Relaxed structures from a DFT study of these cases:
- tetrakis(dimethylamido)hafnium adsorbed on a full inhibitor layer of butanethiol (bound by BuSH → C4H9S* + H*; 4.4 per nm²) on bare NiSi(010), in the setting Pnma, whose b is the shortest axis
- the reaction Hf(NMe2)4 → C8H23HfN4* + H* (by C-H scission; Hf(NMe2)4 = tetrakis(dimethylamido)hafnium) at a full inhibitor layer of butanethiol (bound by BuSH → C4H9S* + H*; 4.4 per nm²) on bare NiSi(010), in the setting Pnma, whose b is the shortest axis
- the reaction [C4H9S]* + Hf(NMe2)4 → NMe2* + [C4H9S]Hf(NMe2)3 (Hf(NMe2)4 = tetrakis(dimethylamido)hafnium) at a full inhibitor layer of butanethiol (bound by BuSH → C4H9S* + H*; 4.4 per nm²) on bare NiSi(010), in the setting Pnma, whose b is the shortest axis
- the reaction Hf(NMe2)4 → Hf(NMe2)3* + NMe2* (Hf(NMe2)4 = tetrakis(dimethylamido)hafnium) at a full inhibitor layer of butanethiol (bound by BuSH → C4H9S* + H*; 4.4 per nm²) on bare NiSi(010), in the setting Pnma, whose b is the shortest axis
- tetrakis(dimethylamido)hafnium adsorbed on a full inhibitor layer of butanethiol (bound by BuSH → C4H9S* + H*; 4.4 per nm²), less one molecule per cell, on bare NiSi(010), in the setting Pnma, whose b is the shortest axis
- the reaction [C4H9S]* + Hf(NMe2)4 → NMe2* + [C4H9S]Hf(NMe2)3 (Hf(NMe2)4 = tetrakis(dimethylamido)hafnium) at a full inhibitor layer of butanethiol (bound by BuSH → C4H9S* + H*; 4.4 per nm²), less one molecule per cell, on bare NiSi(010), in the setting Pnma, whose b is the shortest axis
- the reaction Hf(NMe2)4 → C8H23HfN4* + H* (by C-H scission; Hf(NMe2)4 = tetrakis(dimethylamido)hafnium) at a full inhibitor layer of butanethiol (bound by BuSH → C4H9S* + H*; 4.4 per nm²), less one molecule per cell, on bare NiSi(010), in the setting Pnma, whose b is the shortest axis
- the reaction Hf(NMe2)4 → Hf(NMe2)3* + NMe2* (Hf(NMe2)4 = tetrakis(dimethylamido)hafnium) at a full inhibitor layer of butanethiol (bound by BuSH → C4H9S* + H*; 4.4 per nm²), less one molecule per cell, on bare NiSi(010), in the setting Pnma, whose b is the shortest axis

They can include metastable forms and reference structures, such as a clean host or a free molecule. Learned potentials proposed many of the starting structures, and made any amorphous part.

A slab (C28H74HfN4Ni40S5Si40), relaxed in r2SCAN+rVV10 with the first 32 atoms held:
192
Lattice="10.1792 0 0 0 11.0949 0 0 0 32.5" pbc="T T F"
Si 4.181 0.468 6
Si 9.271 0.468 6
Si 1.636 2.305 6
Si 6.726 2.305 6
Ni 5.048 3.819 6
Ni 10.138 3.819 6
Ni 2.503 4.502 6
Ni 7.593 4.502 6
Si 4.181 6.016 6
Si 9.271 6.016 6
Si 1.636 7.853 6
Si 6.726 7.853 6
Ni 5.048 9.367 6
Ni 10.138 9.367 6
Ni 2.503 10.049 6
Ni 7.593 10.049 6
Ni 2.586 1.045 7.674
Ni 7.676 1.045 7.674
Ni 0.041 1.728 7.674
Ni 5.131 1.728 7.674
Si 3.453 3.242 7.674
Si 8.543 3.242 7.674
Si 0.908 5.079 7.674
Si 5.998 5.079 7.674
Ni 2.586 6.593 7.674
Ni 7.676 6.593 7.674
Ni 0.041 7.276 7.674
Ni 5.131 7.276 7.674
Si 3.453 8.79 7.674
Si 8.543 8.79 7.674
Si 0.908 10.626 7.674
Si 5.998 10.626 7.674
Si 4.188 0.477 9.328
Si 9.288 0.476 9.33
Si 1.651 2.316 9.338
Si 6.693 2.345 9.297
Si 4.186 5.99 9.314
Si 9.266 5.995 9.315
Si 1.636 7.866 9.312
Si 6.724 7.876 9.309
Ni 5.027 9.373 9.348
Ni 10.121 9.374 9.348
Ni 2.508 10.053 9.339
Ni 5.011 3.813 9.366
Ni 10.136 3.819 9.357
Ni 2.497 4.489 9.393
Ni 7.579 4.502 9.376
Ni 7.575 10.044 9.358
Ni 7.633 1.037 10.877
Si 0.958 10.685 10.949
Ni 2.63 1.072 11.017
Si 0.878 5.136 11.036
Si 5.964 5.112 11.04
Ni 2.603 6.583 10.961
Ni 7.665 6.596 10.966
Ni 0.022 7.282 10.964
Ni 5.157 7.251 10.97
Si 3.435 8.733 11.005
Si 8.516 8.752 11.031
Ni 5.103 1.712 11.054
Ni 0.096 1.76 11.074
Si 8.587 3.222 11.051
Si 3.484 3.26 11.143
Si 5.905 10.632 11.056
Si 9.2 0.404 12.446
Si 6.721 2.386 12.48
Ni 10.111 9.432 12.499
Ni 7.5 10.062 12.499
Ni 10.148 3.887 12.647
Ni 2.446 4.545 12.633
Ni 7.552 4.461 12.565
Si 9.17 6.011 12.636
Si 1.542 7.823 12.556
Si 6.743 7.937 12.623
Ni 4.952 9.298 12.604
Ni 2.409 9.969 12.556
Si 4.106 0.35 12.713
Si 1.665 2.363 12.667
Si 4.097 6.056 12.672
Ni 5.07 3.935 12.75
H 9.287 6.715 13.947
H 1.518 7.179 13.883
H 7.01 7.283 13.93
S 7.658 0.669 14.021
H 1.89 1.74 13.992
H 4.277 1.009 14.05
S 4.185 7.785 14.194
S 1.046 10.277 14.3
S 6.364 4.752 14.439
S 1.124 4.655 14.451
H 2.581 2.981 15.481
H 7.77 3.074 15.463
H 1.643 8.217 15.45
H 9.229 0.017 15.658
H 5.955 7.092 15.693
H 7.431 9.38 15.725
C 8.176 0.293 15.757
H 5.63 1.947 15.751
C 1.746 3.599 15.816
C 6.921 3.668 15.807
C 4.919 7.411 15.819
C 1.213 9.172 15.753
H 0.468 1.878 15.866
H 4.125 5.437 15.998
H 0.198 8.984 16.116
H 8.113 1.22 16.324
H 4.903 8.375 16.338
C 5.806 2.817 16.396
H 4.87 3.387 16.375
C 7.347 10.272 16.357
H 6.286 10.552 16.357
C 0.661 2.767 16.478
H 9.907 3.34 16.509
H 2.136 4.334 16.527
H 3.1 9.894 16.482
H 7.302 4.373 16.554
C 4.104 6.372 16.567
H 3.054 6.684 16.609
C 2.058 9.85 16.822
H 1.736 10.89 16.943
H 4.867 0.582 17.7
C 6.08 2.375 17.831
H 8.862 9.665 17.757
C 7.806 9.958 17.78
H 2.039 1.873 17.864
H 7.057 1.884 17.898
C 1.067 2.379 17.896
H 9.731 5.242 17.923
H 5.679 5.798 17.916
H 7.041 7.935 17.858
C 4.641 6.147 17.977
H 2.27 8.088 18.042
H 10.094 0.548 18.062
C 1.956 9.13 18.163
H 3.785 4.176 18.294
C 5.001 1.442 18.361
H 4.038 1.954 18.423
C 6.987 8.86 18.435
H 7.758 10.868 18.388
H 1.215 3.294 18.481
H 6.155 3.264 18.469
H 4.673 7.105 18.508
H 0.903 9.093 18.465
H 5.935 9.149 18.5
C 0.058 1.488 18.6
H 8.262 5.943 18.616
H 9.261 1.977 18.675
H 8.508 4.186 18.657
C 9.014 5.149 18.754
C 3.812 5.155 18.778
H 2.777 5.497 18.878
H 3.839 9.797 19.008
C 2.776 9.791 19.26
H 5.234 1.064 19.359
H 0.938 6.662 19.413
H 7.336 8.646 19.448
H 2.471 10.831 19.403
H 0.381 1.248 19.616
H 4.216 5.019 19.784
N 9.669 5.252 20.041
H 9.642 7.373 20.075
C 0.164 6.528 20.181
H 2.662 9.271 20.214
H 7.271 1.05 20.365
H 2.412 3.55 20.484
H 5.896 3.128 20.714
H 2.505 1.805 20.764
H 8.827 0.935 21.191
C 2.319 2.778 21.246
H 0.643 6.613 21.161
C 7.823 1.36 21.265
N 7.879 2.799 21.387
C 6.556 3.365 21.562
Hf 9.536 3.975 21.625
H 6.602 4.457 21.639
N 1.014 2.833 21.86
H 3.122 2.928 21.985
H 7.321 0.894 22.127
H 7.914 6.362 22.279
H 0.953 0.809 22.5
H 6.063 2.991 22.473
C 0.852 1.831 22.896
N 9.351 5.18 23.262
C 8.403 6.274 23.255
H 10.035 1.9 23.357
H 8.897 7.237 23.455
H 1.59 1.949 23.703
H 7.615 6.148 24.013
H 0.612 4.288 24.498
C 10.065 5.102 24.517
H 0.434 6.033 24.728
H 9.386 4.93 25.367

A slab (C28H74HfN4Ni40S5Si40), relaxed in r2SCAN+rVV10 with the first 32 atoms held:
192
Lattice="10.1792 0 0 0 11.0949 0 0 0 32.5" pbc="T T F"
Si 4.181 0.468 6
Si 9.271 0.468 6
Si 1.636 2.305 6
Si 6.726 2.305 6
Ni 5.048 3.819 6
Ni 10.138 3.819 6
Ni 2.503 4.502 6
Ni 7.593 4.502 6
Si 4.181 6.016 6
Si 9.271 6.016 6
Si 1.636 7.853 6
Si 6.726 7.853 6
Ni 5.048 9.367 6
Ni 10.138 9.367 6
Ni 2.503 10.049 6
Ni 7.593 10.049 6
Ni 2.586 1.045 7.674
Ni 7.676 1.045 7.674
Ni 0.041 1.728 7.674
Ni 5.131 1.728 7.674
Si 3.453 3.242 7.674
Si 8.543 3.242 7.674
Si 0.908 5.079 7.674
Si 5.998 5.079 7.674
Ni 2.586 6.593 7.674
Ni 7.676 6.593 7.674
Ni 0.041 7.276 7.674
Ni 5.131 7.276 7.674
Si 3.453 8.79 7.674
Si 8.543 8.79 7.674
Si 0.908 10.626 7.674
Si 5.998 10.626 7.674
Si 4.182 0.465 9.321
Si 9.271 0.489 9.341
Si 1.636 2.315 9.342
Si 6.703 2.328 9.33
Ni 7.58 4.506 9.348
Si 4.192 6.001 9.329
Si 9.27 5.999 9.313
Si 1.631 7.867 9.311
Si 6.727 7.873 9.307
Ni 5.03 9.363 9.333
Ni 10.117 9.375 9.338
Ni 2.498 10.052 9.347
Ni 5.018 3.819 9.375
Ni 10.13 3.819 9.358
Ni 2.5 4.489 9.398
Ni 7.582 10.046 9.353
Ni 7.649 1.031 10.955
Ni 2.611 1.055 10.991
Si 0.873 5.138 11.035
Ni 2.605 6.591 10.962
Ni 7.673 6.595 10.961
Ni 0.026 7.284 10.967
Ni 5.159 7.288 11.004
Si 3.439 8.744 11.008
Si 8.528 8.769 11.036
Si 5.948 10.604 11.016
Si 0.918 10.681 10.958
Ni 0.051 1.743 11.106
Ni 5.092 1.675 11.059
Si 3.484 3.245 11.135
Si 8.579 3.265 11.06
Si 5.993 5.102 11.056
Si 6.707 2.396 12.455
Ni 10.113 9.423 12.522
Ni 2.42 9.984 12.524
Si 9.18 0.401 12.571
Si 1.645 2.374 12.627
Ni 7.546 4.449 12.636
Ni 2.442 4.547 12.61
Si 9.172 6.006 12.636
Si 1.552 7.833 12.562
Si 6.778 7.89 12.617
Ni 7.496 10.032 12.551
Si 4.081 0.383 12.745
Ni 5.062 3.929 12.75
Ni 10.144 3.899 12.663
Si 4.102 6.027 12.655
Ni 5.007 9.321 12.69
H 5.243 10.408 13.697
H 1.897 1.733 13.933
H 9.316 6.721 13.936
H 1.521 7.214 13.905
H 6.981 7.203 13.915
H 4.115 1.14 14.036
S 4.193 7.757 14.178
S 7.823 0.451 14.333
S 1.115 10.311 14.289
S 1.171 4.654 14.472
S 6.303 4.697 14.512
H 9.007 8.802 15.039
H 2.77 3.001 15.271
H 7.293 8.949 15.271
H 7.478 2.806 15.484
H 1.929 8.352 15.474
H 0.567 1.924 15.654
H 5.085 2.228 15.734
C 1.949 3.554 15.726
H 5.974 7.088 15.67
C 8.253 9.171 15.742
C 4.96 7.462 15.804
C 1.513 9.314 15.774
C 6.764 3.542 15.856
C 8.392 10.673 15.875
H 4.123 5.535 16.138
H 7.936 6.5 16.1
H 9.415 10.993 16.091
H 3.463 10.105 16.216
H 5.001 8.458 16.26
H 0.57 9.132 16.294
C 0.961 2.621 16.401
H 9.471 3.956 16.38
H 2.381 4.251 16.449
H 9.631 6.773 16.44
C 5.558 2.869 16.486
H 7.283 4.177 16.58
C 4.134 6.505 16.641
H 2.147 0.037 16.733
H 3.092 6.843 16.682
C 2.467 10.086 16.673
H 7.731 11.06 16.656
H 4.816 3.629 16.753
C 8.623 6.926 16.838
H 1.523 2.021 17.133
C 9.995 3.33 17.108
C 8.341 8.407 17.062
H 9.268 2.58 17.44
H 6.596 1.25 17.451
H 7.397 8.533 17.607
C 5.889 2.039 17.727
H 9.126 8.837 17.701
H 8.529 6.35 17.761
H 0.817 5.065 17.941
H 4.976 1.526 18.047
H 5.684 5.885 17.998
H 2.769 8.436 18.031
C 4.699 6.365 18.051
C 2.532 9.504 18.083
C 0.267 4.186 18.284
H 4.87 7.365 18.473
H 1.537 9.571 18.545
H 4.547 10.171 18.492
H 7.404 3.311 18.643
H 3.588 4.575 18.585
H 0.619 0.898 18.842
C 6.455 2.834 18.898
H 9.596 4.544 18.869
H 0.925 3.628 18.959
C 3.775 5.58 18.974
C 3.557 10.216 18.953
H 3.3 0.178 19.076
H 9.218 0.165 19.15
H 2.804 6.076 19.063
H 5.764 3.62 19.21
H 0.025 7.012 19.441
C 9.962 0.858 19.549
H 6.706 10.57 19.543
H 9.507 1.853 19.597
H 8.017 9.386 19.608
H 6.635 2.188 19.763
H 4.193 5.479 19.978
H 3.63 9.778 19.952
H 6.391 8.903 20.075
C 7.113 9.731 20.127
H 8.633 7.132 20.25
C 9.709 7.07 20.421
H 1.992 8.068 20.474
H 1.756 1.896 20.796
N 0.237 0.437 20.869
H 9.915 6.125 20.944
N 10.178 8.206 21.18
C 1.268 1.117 21.373
C 1.432 8.143 21.415
N 7.415 10.108 21.495
H 5.763 0.302 21.743
Hf 9.393 9.94 21.846
H 1.788 9.048 21.93
H 1.705 7.281 22.041
C 6.243 10.531 22.223
H 5.49 9.731 22.268
H 1.628 0.872 22.364
H 6.503 10.806 23.246
H 8.766 0.893 23.53
N 9.841 10.192 23.791
C 9.306 0.342 24.313
H 0.804 8.528 24.335
H 10.103 1.007 24.675
C 0.425 9.454 24.769
H 8.602 0.174 25.14
H 1.281 10.037 25.138
H 9.99 9.191 25.642

A slab (C28H74HfN4Ni40S5Si40), relaxed in r2SCAN+rVV10 with the first 32 atoms held:
192
Lattice="10.1792 0 0 0 11.0949 0 0 0 32.5" pbc="T T F"
Si 4.181 0.468 6
Si 9.271 0.468 6
Si 1.636 2.305 6
Si 6.726 2.305 6
Ni 5.048 3.819 6
Ni 10.138 3.819 6
Ni 2.503 4.502 6
Ni 7.593 4.502 6
Si 4.181 6.016 6
Si 9.271 6.016 6
Si 1.636 7.853 6
Si 6.726 7.853 6
Ni 5.048 9.367 6
Ni 10.138 9.367 6
Ni 2.503 10.049 6
Ni 7.593 10.049 6
Ni 2.586 1.045 7.674
Ni 7.676 1.045 7.674
Ni 0.041 1.728 7.674
Ni 5.131 1.728 7.674
Si 3.453 3.242 7.674
Si 8.543 3.242 7.674
Si 0.908 5.079 7.674
Si 5.998 5.079 7.674
Ni 2.586 6.593 7.674
Ni 7.676 6.593 7.674
Ni 0.041 7.276 7.674
Ni 5.131 7.276 7.674
Si 3.453 8.79 7.674
Si 8.543 8.79 7.674
Si 0.908 10.626 7.674
Si 5.998 10.626 7.674
Si 4.183 0.469 9.326
Si 9.285 0.468 9.325
Si 1.643 2.32 9.335
Si 6.696 2.342 9.31
Si 4.188 6.018 9.337
Si 9.264 6.011 9.326
Si 1.633 7.861 9.319
Si 6.724 7.861 9.319
Ni 5.026 9.361 9.334
Ni 10.12 9.365 9.333
Ni 2.503 10.049 9.342
Ni 5.017 3.827 9.383
Ni 10.131 3.824 9.358
Ni 2.502 4.495 9.396
Ni 7.579 4.511 9.364
Ni 7.582 10.035 9.356
Ni 7.647 1.029 10.895
Ni 2.61 1.052 10.994
Si 0.872 5.137 11.036
Ni 2.597 6.599 10.981
Ni 7.671 6.601 11.007
Ni 0.032 7.282 10.996
Ni 5.158 7.304 11.018
Si 3.427 8.764 11.035
Si 8.545 8.761 11.035
Si 5.934 10.607 11.003
Si 0.935 10.656 10.954
Ni 0.066 1.75 11.066
Ni 5.1 1.669 11.08
Si 3.47 3.23 11.121
Si 8.574 3.249 11.058
Si 5.993 5.12 11.053
Si 9.202 0.404 12.481
Si 6.727 2.361 12.472
Ni 7.506 10.048 12.502
Si 1.636 2.356 12.633
Ni 7.542 4.426 12.643
Ni 2.435 4.522 12.61
Si 4.101 5.984 12.629
Si 1.556 7.851 12.594
Ni 10.107 9.435 12.552
Ni 2.4 10.008 12.564
Ni 5.061 3.902 12.697
Ni 10.138 3.89 12.653
Si 9.168 5.995 12.665
Si 6.8 7.914 12.671
Ni 5.013 9.336 12.696
Si 4.067 0.406 12.764
H 5.183 10.447 13.698
H 1.559 7.248 13.945
H 4.107 1.193 14.041
H 1.847 1.728 13.953
H 9.308 6.704 13.974
H 7.052 7.292 14.001
S 7.674 0.639 14.072
S 4.271 7.674 14.137
S 1.16 4.678 14.448
S 1.065 10.314 14.364
S 6.256 4.627 14.505
H 8.663 9.248 15.285
H 2.592 2.955 15.404
H 2.528 8.778 15.5
H 0.351 1.983 15.622
H 5.53 2.592 15.584
H 7.295 2.742 15.604
H 6.965 9.411 15.679
H 4.427 10.213 15.737
C 8.084 0.143 15.825
C 6.362 3.282 15.752
C 1.769 3.568 15.776
H 5.812 6.829 15.786
C 4.833 7.308 15.831
C 1.62 9.302 15.798
H 9.092 0.503 16.035
H 2.647 0.81 16.011
H 9.149 3.988 16.001
H 0.856 8.549 16.009
C 7.968 9.736 15.978
H 3.919 5.422 16.215
H 4.932 8.29 16.295
C 0.662 2.718 16.372
H 2.808 6.762 16.378
H 7.366 0.674 16.454
H 2.175 4.25 16.526
H 5.04 0.497 16.627
C 3.836 6.447 16.588
C 4.33 10.763 16.675
C 2.913 0.182 16.865
C 9.634 3.509 16.859
H 8.953 7.308 16.859
C 1.854 10.187 17.02
C 6.305 3.882 17.145
H 1.086 2.156 17.215
H 5.447 4.55 17.212
H 8.907 2.808 17.282
H 7.19 4.508 17.3
H 7.253 7.365 17.305
H 0.905 10.661 17.299
H 0.409 5.36 17.447
C 8.259 9.288 17.408
C 8.238 7.771 17.546
H 4.633 10.108 17.5
H 9.239 9.67 17.719
H 2.878 0.83 17.75
C 9.984 4.567 17.894
H 2.13 9.527 17.857
H 6.912 2.029 18.075
C 4.101 6.511 18.092
H 7.527 9.741 18.09
H 5.205 2.381 18.228
C 6.2 2.841 18.257
H 9.088 5.04 18.301
H 5.177 6.406 18.277
H 3.83 7.511 18.452
H 9.942 1.032 18.582
H 3.615 4.448 18.563
H 8.493 7.464 18.564
H 0.371 4.139 18.729
H 2.266 5.562 18.739
C 3.341 5.457 18.884
H 5.698 8.798 19.16
H 8.342 0.995 19.328
H 0.472 6.903 19.307
C 9.409 1.079 19.541
C 6.46 3.449 19.63
H 7.493 3.802 19.702
H 5.805 4.305 19.807
H 1.122 8.483 19.753
H 1.684 11.063 19.818
H 5.882 0.129 19.853
H 9.594 2.074 19.97
H 3.544 5.534 19.955
H 6.524 7.585 20.141
C 0.695 7.562 20.156
C 6.005 8.545 20.185
N 9.832 0.021 20.43
H 6.295 2.731 20.437
H 8.758 5.961 20.635
C 1.073 0.072 20.726
N 6.858 9.562 20.748
H 1.463 7.064 20.766
H 5.085 8.413 20.775
C 6.195 10.85 20.84
N 9.682 7.845 20.927
H 1.352 1.019 21.211
H 6.865 0.509 21.276
Hf 8.801 9.623 21.292
C 9.07 6.636 21.445
H 1.36 10.356 21.409
H 5.303 10.805 21.482
H 8.175 6.872 22.034
H 9.756 6.077 22.098
N 8.786 9.992 23.39
H 10.167 0.467 23.469
H 7.276 8.548 23.611
C 9.534 10.894 24.037
C 7.944 9.15 24.229
H 8.55 8.477 24.847
H 7.326 9.763 24.896
H 9.506 10.965 25.119

A slab (C20H50Ni40S5Si40), relaxed in r2SCAN+rVV10 with the first 32 atoms held:
155
Lattice="10.1792 0 0 0 11.0949 0 0 0 27.5" pbc="T T F"
Si 4.181 0.468 6
Si 9.271 0.468 6
Si 1.636 2.305 6
Si 6.726 2.305 6
Ni 5.048 3.819 6
Ni 10.138 3.819 6
Ni 2.503 4.502 6
Ni 7.593 4.502 6
Si 4.181 6.016 6
Si 9.271 6.016 6
Si 1.636 7.853 6
Si 6.726 7.853 6
Ni 5.048 9.367 6
Ni 10.138 9.367 6
Ni 2.503 10.049 6
Ni 7.593 10.049 6
Ni 2.586 1.045 7.674
Ni 7.676 1.045 7.674
Ni 0.041 1.728 7.674
Ni 5.131 1.728 7.674
Si 3.453 3.242 7.674
Si 8.543 3.242 7.674
Si 0.908 5.079 7.674
Si 5.998 5.079 7.674
Ni 2.586 6.593 7.674
Ni 7.676 6.593 7.674
Ni 0.041 7.276 7.674
Ni 5.131 7.276 7.674
Si 3.453 8.79 7.674
Si 8.543 8.79 7.674
Si 0.908 10.626 7.674
Si 5.998 10.626 7.674
Si 4.187 0.473 9.323
Si 9.289 0.474 9.327
Si 1.644 2.323 9.332
Si 6.699 2.351 9.292
Si 4.185 5.996 9.317
Si 9.267 6.004 9.323
Si 1.634 7.86 9.318
Si 6.725 7.867 9.313
Ni 5.027 9.369 9.344
Ni 10.121 9.37 9.346
Ni 2.508 10.05 9.344
Ni 5.015 3.816 9.365
Ni 10.132 3.823 9.36
Ni 2.495 4.496 9.39
Ni 7.584 4.505 9.372
Ni 7.576 10.038 9.361
Ni 7.638 1.036 10.864
Si 0.95 10.691 10.933
Ni 2.626 1.077 11.003
Ni 5.105 1.712 11.041
Si 0.876 5.137 11.039
Si 5.981 5.11 11.037
Ni 2.602 6.59 10.973
Ni 7.669 6.589 10.984
Ni 0.027 7.279 10.987
Ni 5.161 7.253 10.973
Si 3.437 8.734 11.013
Si 8.519 8.744 11.03
Si 5.901 10.635 11.041
Ni 0.091 1.764 11.078
Si 8.581 3.233 11.067
Si 3.478 3.255 11.12
Si 9.201 0.4 12.446
Si 6.717 2.359 12.478
Ni 10.113 9.435 12.493
Ni 2.401 10.003 12.537
Ni 7.493 10.062 12.481
Ni 7.54 4.434 12.616
Ni 2.459 4.545 12.616
Si 1.556 7.845 12.575
Si 6.741 7.934 12.63
Ni 4.953 9.307 12.603
Si 4.107 0.366 12.7
Si 1.671 2.369 12.657
Ni 5.059 3.927 12.712
Ni 10.153 3.891 12.661
Si 4.113 6.042 12.663
Si 9.163 5.997 12.658
H 1.566 7.248 13.926
H 7.027 7.286 13.937
S 7.588 0.679 13.97
H 4.276 1.042 14.032
H 1.889 1.751 13.985
H 9.29 6.713 13.963
S 4.258 7.752 14.201
S 1.014 10.328 14.279
S 1.182 4.711 14.433
S 6.282 4.65 14.486
H 2.501 2.925 15.445
H 7.15 9.391 15.445
H 5.809 2.497 15.471
H 2.331 8.736 15.485
H 8.879 9.585 15.575
H 7.521 2.944 15.654
C 6.496 3.308 15.723
H 5.906 6.814 15.704
C 1.387 9.233 15.706
H 4.035 10.193 15.736
C 7.778 0.317 15.786
H 0.156 2.264 15.843
C 1.773 3.651 15.809
C 5.027 7.445 15.834
H 0.616 8.463 15.77
C 7.93 9.922 16.001
H 6.864 0.696 16.246
H 2.283 0.779 16.196
H 8.633 0.888 16.153
H 9.245 4.45 16.213
H 5.343 8.437 16.16
C 0.615 2.984 16.531
H 2.299 4.345 16.471
H 3.807 5.818 16.489
C 3.938 10.628 16.734
H 4.666 0.345 16.799
C 4.041 6.837 16.814
H 3.096 7.389 16.792
C 2.53 0.053 16.974
C 1.462 10.055 16.985
C 6.209 3.843 17.114
C 9.74 3.955 17.057
H 5.208 4.286 17.13
H 7.635 7.432 17.128
H 0.486 10.511 17.183
H 6.913 4.655 17.333
H 1.021 2.409 17.373
H 0.779 5.707 17.479
H 9.281 7.938 17.483
C 7.851 9.564 17.484
H 4.211 9.871 17.475
H 8.972 3.375 17.577
C 8.233 8.112 17.739
H 1.657 9.361 17.815
H 6.836 9.764 17.849
H 2.491 0.587 17.929
H 5.509 2.035 18.049
C 0.121 5.009 18.004
H 7.247 2.235 18.116
H 8.515 10.221 18.058
C 6.3 2.778 18.204
C 4.573 6.83 18.245
H 5.516 6.278 18.29
H 9.498 5.597 18.454
H 4.809 7.857 18.546
H 0.697 4.551 18.814
H 8.094 7.838 18.787
H 3.315 5.201 18.926
C 3.566 6.226 19.214
H 2.634 6.797 19.215
C 6.182 3.375 19.6
H 5.238 3.911 19.719
H 6.991 4.087 19.785
H 3.949 6.203 20.236
H 6.229 2.606 20.372
